First-principles data

[rev-vdW-DF2] dissociation of adsorbed Al(C₂H₅)I₂ into adsorbed Al(C₂H₅)I and I on the Al/Sc-terminated Al₃Sc(111) surface: Al-I distance in the transition state (breaking bond) = 3.00 Å, magnitude of the transition state's imaginary frequency (rigid slab) = 17 cm-1, net Bader charge on the adsorbate in the transition state = -0.77 e, zero-point correction to the forward barrier = 0.00 eV
[rev-vdW-DF2] reaction Al(dmap)I* → Al(dmap)* + I* on Al/Ni-terminated NiAl(110), dmap: 1-dimethylamino-2-propoxide: Al-I distance in the transition state (breaking bond) = 3.59 Å, magnitude of the transition state's imaginary frequency (rigid slab) = 2 cm-1, net Bader charge on the adsorbate in the transition state = 0.12 e, zero-point correction to the forward barrier = -0.02 eV
[rev-vdW-DF2] splitting of chemisorbed AlClI into adsorbed AlCl and an iodine adatom on Al-terminated Al₃Ta(110): Al-I distance in the transition state (breaking bond) = 5.05 Å, magnitude of the transition state's imaginary frequency (rigid slab) = 18 cm-1, net Bader charge on the adsorbate in the transition state = -0.64 e, zero-point correction to the forward barrier = -0.01 eV
[rev-vdW-DF2] dissociation of adsorbed AlFI₂ into adsorbed AlFI and I on the Al/Ir-terminated IrAl(110) surface: Al-I distance in the transition state (breaking bond) = 3.24 Å, magnitude of the transition state's imaginary frequency (rigid slab) = 22 cm-1, net Bader charge on the adsorbate in the transition state = 0.43 e, zero-point correction to the forward barrier = -0.01 eV